Q: What does r²SCAN+rVV10 give for H2O adsorbed on a full inhibitor layer of chlorotrimethylsilane (bound by SiMe3Cl → SiC3H8Cl* + ½ H2; 2.5 per nm²) on Ru(0001) (clean surface) (1.57 nm² cell) (remark: this method missed its lab check on layers' densities and losses; includes a rearrangement of the surface; some of the layer's molecules broke further as it was packed)?
A: The energy of molecular adsorption, with negative values meaning bound is -0.59 eV.